Computed values

compound & symmetry & theory & calculated E$_{gap}$ [eV] \\
\hline
BaPt$_2$Si & No. 194 & r2SCAN & 0.00 \\